Calculated properties

PtIn3 (Cmcm) by r2SCAN → bare intraband plasma frequency ħω_p 5.26 eV, unscreened plasma energy (minimum over polarisation directions) 4.88 eV, first (lowest) plasmon energy 12.56 eV, plasmonic figure of merit −ε′/ε″ at 633 nm 0.60, absorptance averaged over the solar spectrum in the opaque limit 30 %, fraction of daylight transmitted by a 10-nm-thick film 15 %
ZnGaAl4 (P21/m) by r2SCAN (remark: metallic, and in good metals electrons carry most of the heat) → B/G 2.99, longitudinal sound velocity 5.40 km/s, vt 2.60 km/s, average acoustic velocity 2.92 km/s, Debye temperature 346 K, κL,min 0.93 W/m-K
Zn2FeZr3 (Cmmm, #65) by r2SCAN → heat of formation -0.22 eV/atom
Al2AuPdTi2 (P-6m2, #187) by r2SCAN → C11 272 GPa, C12 113 GPa, C13 83.7 GPa, C33 209 GPa, C44 46.2 GPa